Ru-Al compound RuAl2 (I4/mmm, #139) by DFT-r2SCAN => Hill-averaged shear modulus GH 136.9 GPa, VRH-averaged elastic modulus E 329.4 GPa, elastic constant C11 326.4 GPa, elastic constant C12 116.3 GPa, elastic constant C13 119.2 GPa, elastic constant C33 301.2 GPa
La2FeAlO6 (lanthanum iron aluminum oxide) (P4/mmm, #123) by MACE-MPA-0 (machine-learned potential) => Hill-averaged shear modulus GH 103.1 GPa, VRH-averaged elastic modulus E 259.4 GPa, elastic constant C11 307.2 GPa, elastic constant C12 111.7 GPa, elastic constant C13 116.7 GPa, elastic constant C33 300.4 GPa
YGa4N5 (yttrium gallium nitride) (R-3m, #166) by PET-MAD-S 1.6 (machine-learned potential) => Hill-averaged shear modulus GH 109.8 GPa, VRH-averaged elastic modulus E 283.5 GPa, elastic constant C11 414.0 GPa, elastic constant C12 163.9 GPa, elastic constant C13 100.8 GPa, elastic constant C33 475.2 GPa
Pb2ZrTiO6 (R3m) by DFT-PBEsol => Hill-averaged shear modulus GH 33.68 GPa, VRH-averaged elastic modulus E 93.20 GPa, energy per atom referenced to the Cm structure -0.87 meV/atom, VRH Poisson's ratio 0.384, isotropic aggregate VP 4.690 km s⁻¹ [experiment: PbZr0.5Ti0.5O3 (alloy): shear modulus = 30 GPa (ceramic, sample possibly porous)]
In2Ga3P5 (indium gallium phosphide) (R3m, #160) by MACE-MPA-0 (machine-learned potential) => Hill-averaged shear modulus GH 35.26 GPa, VRH-averaged elastic modulus E 91.01 GPa, elastic constant C11 122.8 GPa, elastic constant C12 47.67 GPa, elastic constant C13 43.53 GPa, elastic constant C33 137.3 GPa
Pt3Pd5Ge8 (platinum palladium germanide) (Pm, #6) by MACE-MPA-0 (machine-learned potential) => Hill-averaged shear modulus GH 41.92 GPa, VRH-averaged elastic modulus E 113.0 GPa, VRH Poisson's ratio 0.347, isotropic aggregate VP 4.110 km s⁻¹, polycrystalline transverse sound velocity 1.988 km s⁻¹, Debye temperature from elastic wave velocities 260.7 K
AlGa2P2As (P3m1, #156) by PET-OMAD-S (machine-learned potential) => Hill-averaged shear modulus GH 41.29 GPa, VRH-averaged elastic modulus E 104.6 GPa, elastic constant C11 138.5 GPa, elastic constant C12 47.87 GPa, elastic constant C13 38.11 GPa, elastic constant C33 147.2 GPa
MnLaPS (P4/nmm, #129) by MACE-MPA-0 (machine-learned potential) (remark: doubtful: it relaxed to a cell whose proportions differ from the given one's by over 8%) => Hill-averaged shear modulus GH 27.82 GPa, VRH-averaged elastic modulus E 74.42 GPa, elastic constant C11 113.3 GPa, elastic constant C12 33.85 GPa, elastic constant C13 69.89 GPa, elastic constant C33 139.9 GPa
GaIn2P2As (P3m1, #156) by GFN1-xTB (tight binding) => Hill-averaged shear modulus GH 22.36 GPa, VRH-averaged elastic modulus E 60.11 GPa, elastic constant C11 98.27 GPa, elastic constant C12 46.18 GPa, elastic constant C13 42.99 GPa, elastic constant C33 119.0 GPa
h-ScN (P63/mmc) by DFT-PBE => Hill-averaged shear modulus GH 69.77 GPa, VRH-averaged elastic modulus E 182.9 GPa, VRH Poisson's ratio 0.310, isotropic aggregate VP 8.394 km s⁻¹, polycrystalline transverse sound velocity 4.400 km s⁻¹
In2SeS (P63mc) by PET-OMat-S+D3(BJ) (machine-learned potential) => Hill-averaged shear modulus GH 14.55 GPa, VRH-averaged elastic modulus E 37.95 GPa, elastic constant C11 71.53 GPa, elastic constant C12 28.30 GPa, elastic constant C13 16.64 GPa, elastic constant C33 40.12 GPa
TaMo7N8 (tantalum molybdenum nitride) (P3m1, #156) by MACE-MPA-0 (machine-learned potential) => Hill-averaged shear modulus GH 164.5 GPa, VRH-averaged elastic modulus E 430.0 GPa, elastic constant C11 523.6 GPa, elastic constant C12 221.0 GPa, elastic constant C13 291.0 GPa, elastic constant C33 776.5 GPa
HfSi3C4 (P3m1, #156) by SevenNet-0 (machine-learned potential) (remark: doubtful: the cell is unstable against strain in DFT) => Hill-averaged shear modulus GH 84.03 GPa, VRH-averaged elastic modulus E 221.9 GPa, elastic constant C11 347.3 GPa, elastic constant C12 136.9 GPa, elastic constant C13 119.9 GPa, elastic constant C33 408.2 GPa
CrMoN2 (chromium molybdenum nitride) (Pmm2, #25) by MACE-MPA-0 (machine-learned potential) => Hill-averaged shear modulus GH 163.9 GPa, VRH-averaged elastic modulus E 424.6 GPa, VRH Poisson's ratio 0.295, isotropic aggregate VP 8.383 km s⁻¹, polycrystalline transverse sound velocity 4.519 km s⁻¹, Debye temperature from elastic wave velocities 719.4 K
Mn4SiGe3 (R3) by PET-OMat-S (machine-learned potential) => Hill-averaged shear modulus GH 85.61 GPa, VRH-averaged elastic modulus E 204.5 GPa, elastic constant C11 228.7 GPa, elastic constant C12 56.90 GPa, elastic constant C13 50.15 GPa, elastic constant C33 231.4 GPa
Al3P2As (Cc) by GFN1-xTB (tight binding) => Hill-averaged shear modulus GH 35.25 GPa, VRH-averaged elastic modulus E 90.51 GPa
MgNiS2 (magnesium nickel sulfide) (Fd-3m, #227) by PET-OMat-S (machine-learned potential) => Hill-averaged shear modulus GH 51.96 GPa, VRH-averaged elastic modulus E 128.3 GPa, elastic constant C11 157.4 GPa, elastic constant C12 42.27 GPa, elastic constant C44 48.52 GPa
Mg4CdZnO6 (magnesium cadmium zinc oxide) (P-3m1, #164) by SevenNet-0 (machine-learned potential) => Hill-averaged shear modulus GH 67.95 GPa, VRH-averaged elastic modulus E 177.3 GPa, elastic constant C11 252.2 GPa, elastic constant C12 103.0 GPa, elastic constant C13 92.74 GPa, elastic constant C33 281.2 GPa
CdZn2SnSe2Te2 (Cmm2) by SevenNet-0+D3(BJ) (machine-learned potential) (remark: doubtful: it relaxed to a cell whose proportions differ from the given one's by over 8%) => Hill-averaged shear modulus GH 3.81 GPa, VRH-averaged elastic modulus E 10.97 GPa, VRH Poisson's ratio 0.441, isotropic aggregate VP 2.564 km s⁻¹, polycrystalline transverse sound velocity 0.834 km s⁻¹, Debye temperature from elastic wave velocities 91.56 K
Zr2VN3 (zirconium vanadium nitride) (Immm, #71) by SevenNet-l3i5 (machine-learned potential) => Hill-averaged shear modulus GH 105.8 GPa, VRH-averaged elastic modulus E 279.0 GPa, VRH Poisson's ratio 0.319, isotropic aggregate VP 7.652 km s⁻¹, polycrystalline transverse sound velocity 3.949 km s⁻¹, Debye temperature from elastic wave velocities 587.8 K
LaAgSe2 (lanthanum silver selenide) (P212121, #19) by PET-OMat-S+D3(BJ) (machine-learned potential) => Hill-averaged shear modulus GH 19.29 GPa, VRH-averaged elastic modulus E 51.16 GPa, VRH Poisson's ratio 0.326, isotropic aggregate VP 3.441 km s⁻¹, polycrystalline transverse sound velocity 1.748 km s⁻¹, Debye temperature from elastic wave velocities 195.3 K
Hf2ZrTiSi4 (hafnium zirconium titanium silicide) (Pm, #6) by PET-MAD-S 1.6 (machine-learned potential) => Hill-averaged shear modulus GH 91.69 GPa, VRH-averaged elastic modulus E 224.8 GPa, VRH Poisson's ratio 0.226, isotropic aggregate VP 5.840 km s⁻¹, polycrystalline transverse sound velocity 3.475 km s⁻¹, Debye temperature from elastic wave velocities 448.7 K
Zn5S3SeTe (R3m) by DFT (LDA) => Hill-averaged shear modulus GH 32.51 GPa, VRH-averaged elastic modulus E 85.08 GPa, VRH Poisson's ratio 0.309, isotropic aggregate VP 4.852 km s⁻¹, polycrystalline transverse sound velocity 2.553 km s⁻¹
Ag2TaNbO6 (Cm) by MACE-MPA-0 (machine-learned potential) (remark: doubtful) => Hill-averaged shear modulus GH 40.79 GPa, VRH-averaged elastic modulus E 111.1 GPa, VRH Poisson's ratio 0.362, isotropic aggregate VP 5.045 km s⁻¹, polycrystalline transverse sound velocity 2.346 km s⁻¹, Debye temperature from elastic wave velocities 333.5 K
SnSiO4 (F-43m) by DFT-PBE => Hill-averaged shear modulus GH 21.88 GPa, VRH-averaged elastic modulus E 61.36 GPa, elastic constant C11 119.1 GPa, elastic constant C12 97.31 GPa, elastic constant C44 34.75 GPa
Nb3CoPd2Ge3 (niobium cobalt palladium germanide) (Amm2, #38) by SevenNet-0 (machine-learned potential) => Hill-averaged shear modulus GH 33.34 GPa, VRH-averaged elastic modulus E 93.27 GPa
HfMoN (hafnium molybdenum nitride) (P3m1, #156) by PET-OMAD-S (machine-learned potential) => Hill-averaged shear modulus GH 92.05 GPa, VRH-averaged elastic modulus E 243.6 GPa, elastic constant C11 393.2 GPa, elastic constant C12 125.5 GPa, elastic constant C13 157.5 GPa, elastic constant C33 398.0 GPa
InScO2 (indium scandium oxide) (P63/mmc, #194) by MACE-MPA-0 (machine-learned potential) => Hill-averaged shear modulus GH 59.23 GPa, VRH-averaged elastic modulus E 153.1 GPa, elastic constant C11 219.3 GPa, elastic constant C12 71.02 GPa, elastic constant C13 45.68 GPa, elastic constant C33 360.8 GPa
MgMnTe2 (magnesium manganese telluride) (P-4m2, #115) by DFT-PBE => Hill-averaged shear modulus GH 11.75 GPa, VRH-averaged elastic modulus E 31.78 GPa, largest local magnetic moment (spin contribution) 4.167 μ_B, VRH Poisson's ratio 0.352, isotropic aggregate VP 3.478 km s⁻¹, polycrystalline transverse sound velocity 1.663 km s⁻¹
Al5InGa2N2As6 (Pm) by PET-MAD-S 1.6 (machine-learned potential) => Hill-averaged shear modulus GH 48.42 GPa, VRH-averaged elastic modulus E 121.1 GPa, VRH Poisson's ratio 0.250, isotropic aggregate VP 5.632 km s⁻¹, polycrystalline transverse sound velocity 3.250 km s⁻¹, Debye temperature from elastic wave velocities 398.3 K
Fe-Pb compound FePb2 (P42/mnm, #136) by PET-OMat-S (machine-learned potential) => Hill-averaged shear modulus GH 32.90 GPa, VRH-averaged elastic modulus E 86.05 GPa, VRH Poisson's ratio 0.308, isotropic aggregate VP 3.324 km s⁻¹, polycrystalline transverse sound velocity 1.751 km s⁻¹, Debye temperature from elastic wave velocities 201.3 K
MoWN3F3 (Cm, #8) by PET-OMat-S (machine-learned potential) => Hill-averaged shear modulus GH 43.71 GPa, VRH-averaged elastic modulus E 112.8 GPa, VRH Poisson's ratio 0.290, isotropic aggregate VP 5.497 km s⁻¹, polycrystalline transverse sound velocity 2.989 km s⁻¹, Debye temperature from elastic wave velocities 393.4 K